First-principles data

Compound, Symmetry, Method, Remark, Energy of mixing from ScRhTe and YRhTe in the F-43m structure [meV/atom]
YScRh2Te2, P-4m2, SCAN, doubtful: it includes the strain energy of another functional's geometry, 10.99